crystal & space group & system & method & remark & result \\
\hline
YSc4InN6 & Cm & - & HSE06 hybrid DFT & - & computed min. direct gap 1.935 eV \\
W$_3$TaFe$_8$ & P3m1, no. 156 & - & r2SCAN meta-GGA & - & magnetization M 1.6 Bohr magnetons per atom \\
indium(II) sulfide & - & 2D sheet, +1.5% in-plane uniaxial strain perpendicular to the shortest lattice vector & GGA-PBEsol & - & valence band maximum below the vacuum level 6.4 eV \\
NbPt$_3$S$_6$Se$_2$ & P2/m, no. 10 & under an applied pressure of 6 GPa & PBE+D3(BJ) & - & lattice parameter along the a axis 4.869 Å; unit-cell edge length b 3.515 Å; unit-cell parameter c 11.93 Å; mass per unit volume 8.366 g/cm³; mean nearest-neighbour distance 2.412 Å; shortest Pt–neighbor distance in the first coordination shell 2.367 Å \\
diaspore-type HScO$_2$ & - & - & rSCAN & - & mean atomic volume 10 A^3/atom \\
Ni$_2$AgCuAl$_2$ & Amm2, no. 38 & +3.6% equibiaxial strain in (001), other strain components zero & EAM (force field) & doubtful: it relaxed to a cell whose proportions differ from the given one's by over 8% & E$_{strained}$ − E$_{unstrained}$ 26.62 meV atom⁻¹; average in-plane stress (tensile positive) 6.615 GPa \\
ScAlN$_2$ & R$\bar{3}$m, no. 166 & R$\bar{3}$m ordered phase, 12% dissimilar pairs & DFT-LDA & doubtful: it includes the strain energy of another functional's geometry & E$_{form}$ -1.9 eV per atom \\
GeSn$_2$C$_3$ & P3m1, no. 156 & under an applied pressure of 6 GPa & DFT-LDA & - & mean atomic volume 14 A^3/atom \\
Au$_3$NbSe$_4$ & P$\bar{4}$3m, no. 215 & - & GGA-PBE & - & computed electronic band gap 0.4 eV \\
Fe$_3$GaN & Pm$\bar{3}$m, no. 221 & - & PET-OMat-S (machine-learned potential) & without LO-TO splitting & highest-frequency Γ mode without LO–TO splitting 582 cm⁻¹ \\
HfSi$_7$C$_8$ & R3m, no. 160 & - & r2SCAN meta-GGA & - & hole effective mass m$_h$* harmonically averaged over directions 1.078 mₑ \\
W$_2$CoNi & P4/mmm, no. 123 & - & GGA-PBE & not the ground state & elastic constant C$_{13}$ 175.5 GPa; elastic constant C$_{33}$ 444.1 GPa; elastic constant C$_{44}$ 83.66 GPa \\